Simulation summary

Formula  Space group  Functional  Remark  Electron band mass [m_e]
Mg2SnSiP4  I-4  PBEsol+SOC  -  0.51
GeSb2SeTe3  R3m  WC  doubtful: the gap is so narrow that the bands may be inverted  0.12